| Formula | Symmetry | Case | Theory | Result |
|---|---|---|---|---|
| Li₃VS₄ | P4̄3m, No. 215 | - | r2SCAN | ρ_calc 1.59 g/cc; E_hull (compound itself excluded from the hull) -6 meV/atom; crystal binding energy relative to isolated atoms 3.91 eV per atom |
| rock-salt BaTe | - | - | strained cells' levels (r2SCAN, without spin-orbit coupling) | deformation potential E_def of the valence band 1.8 eV |
| Ru₃Rh₅ | Pmm2, No. 25 | - | r2SCAN | volume 13.7 Å³ per atom |
| Bi₄SeS₂ | R3̄m, No. 166 | - | r2SCAN+D4 | bulk elastic modulus 35 GPa |
| BaAl₂O(BO₃)₂ | R32, No. 155 | - | HSE06, of the electrons alone, at long wavelengths | optical birefringence 0.072; RI 1.531 |
| Na₂MgTl | F4̄3m, No. 216 | - | r2SCAN | shear modulus μ 13 GPa; Young's modulus 33 GPa |
| GdZnGa | P6₃/mmc, No. 194 | - | r2SCAN | total magnetic moment per atom 2.47 μ_B/atom |
| RaSrMgP₂ | Cmc2₁, No. 36 | - | r2SCAN+rVV10 | ρ_calc 4.63 g/cc; E_hull (compound itself excluded from the hull) 68 meV/atom; crystal binding energy relative to isolated atoms 3.62 eV per atom |
| Y₂O₂(O₂) | C2/m, No. 12 | (111̄) facet | r2SCAN+rVV10 | surface energy per unit area 1.16 J m-2 |
| Ge₄SiTe₆ | Cc, No. 9 | - | HSE06 | theoretical smallest direct band-gap energy Eg,dir 1.07 eV |
| Sr₃Si₂As₄ | C2/c, No. 15 | - | r2SCAN+rVV10 | heat of formation -1.01 eV per atom |
| Sr₂DyTaO₆ | P2₁/c, No. 14 | - | r2SCAN+rVV10 | ρ_calc 7.30 g/cc; E_hull (compound itself excluded from the hull) -48 meV/atom |